Simulation summary

We ran rev-vdW-DF2 with HSE06 band edges on interstitial W in B4C (space group Cm) (with the pure elements as reservoirs) (remark: a lower state may be missing; not checked against measurements) and found that its defect formation energy at mid-gap is 7.61 eV and its favoured charge state with the Fermi energy at the middle of the band gap is 0.00 e.

When H_i in zircon-type ZrSiO4 (with the pure elements as reservoirs) is calculated with rev-vdW-DF2 with HSE06 band edges (remark: a lower state may be missing; not checked against measurements), the defect formation energy at mid-gap is 0.65 eV and the favoured charge state with the Fermi energy at the middle of the band gap is 1 e.

When P_i in ordered Hf0.5Zr0.5O2 (space group P-1, no. 2) (an ordered alloy, with the pure elements as reservoirs) is calculated with rev-vdW-DF2 with HSE06 band edges (remark: a lower state may be missing; not checked against measurements), the defect formation energy at mid-gap is 2.32 eV and the favoured charge state with the Fermi energy at the middle of the band gap is 3 e.

We ran r2SCAN+rVV10 with HSE06 band edges on Al_i in tetragonal tin monoxide (with the pure elements as reservoirs) (remark: an unsure finite-size correction; a lower state may be missing; not checked against measurements) and found that its defect formation energy at mid-gap is 0.35 eV and its favoured charge state with the Fermi energy at the middle of the band gap is 1 e.

We ran rev-vdW-DF2 with HSE06 band edges on C on N's site in alpha-Si3N4 (space group P31c) (on the 2a site with 3 Si neighbours at a mean 1.73 Å, with the pure elements as reservoirs) (remark: not checked against measurements) and found that its defect formation energy at mid-gap is 2.90 eV and its favoured charge state with the Fermi energy at the middle of the band gap is -1 e.

When Ca_Zr in monoclinic zirconia (space group P21/c, no. 14) (with the pure elements as reservoirs) is calculated with DFT-HSE06 (remark: a hybrid suits this metal reservoir poorly; not checked against measurements), the defect formation energy at mid-gap is 3.90 eV, the favoured charge state with the Fermi energy at the middle of the band gap is -2 e, the formation energy E_f of the defect with charge 0 for a Fermi level at the top of the valence band is 6.61 eV and the formation energy E_f of the defect with charge -2 for a Fermi level at the top of the valence band is 9.17 eV.

When Y_Ti in tausonite (strontium titanate) (with the pure elements as reservoirs) is calculated with rev-vdW-DF2 with HSE06 band edges (remark: not checked against measurements), the defect formation energy at mid-gap is 1.89 eV and the favoured charge state with the Fermi energy at the middle of the band gap is -1 e.

When Hf_Ga in zincblende gallium antimonide (space group F-43m, no. 216) (with the pure elements as reservoirs) is calculated with DFT-HSE06 (remark: an unsure finite-size correction; a hybrid suits this metal reservoir poorly; not checked against measurements), the defect formation energy at mid-gap is 1.61 eV, the favoured charge state with the Fermi energy at the middle of the band gap is 1 e, the formation energy E_f of the defect with charge +1 for a Fermi level at the top of the valence band is 1.17 eV, the formation energy E_f of the defect with charge 0 for a Fermi level at the top of the valence band is 1.98 eV and the formation energy E_f of the defect with charge -1 for a Fermi level at the top of the valence band is 2.81 eV.

When Ga_Dy in C-type dysprosium oxide (on the 8a site with 6 O neighbours at a mean 2.28 Å, with the pure elements as reservoirs) is calculated with DFT-HSE06 (remark: the guest's 4f shell is frozen; not checked against measurements), the defect formation energy at mid-gap is 5.16 eV, the favoured charge state with the Fermi energy at the middle of the band gap is 0.00 e, the formation energy E_f of the defect with charge +2 for a Fermi level at the top of the valence band is 3.96 eV, the formation energy E_f of the defect with charge 0 for a Fermi level at the top of the valence band is 5.16 eV and the formation energy E_f of the defect with charge -2 for a Fermi level at the top of the valence band is 14.85 eV.

When Ge_Se in monoclinic arsenic triselenide (space group P21/c, no. 14) (on the 4e site with 2 As neighbours at a mean 2.43 Å, with the pure elements as reservoirs) is calculated with r2SCAN+rVV10 with HSE06 band edges (remark: not checked against measurements), the defect formation energy at mid-gap is 1.65 eV and the favoured charge state with the Fermi energy at the middle of the band gap is 0.00 e.

When Fe_i in wurtzite aluminum nitride (with the pure elements as reservoirs) is calculated with r2SCAN with HSE06 band edges (remark: a lower state may be missing; not checked against measurements), the defect formation energy at mid-gap is 5.95 eV and the favoured charge state with the Fermi energy at the middle of the band gap is 1 e.

We ran DFT-HSE06 on P_Sb in zincblende indium antimonide (space group F-43m, no. 216) (with the pure elements as reservoirs) (remark: an unsure finite-size correction; not checked against measurements) and found that its defect formation energy at mid-gap is 0.01 eV, its favoured charge state with the Fermi energy at the middle of the band gap is 0.00 e and its formation energy E_f of the defect with charge 0 for a Fermi level at the top of the valence band is 0.01 eV.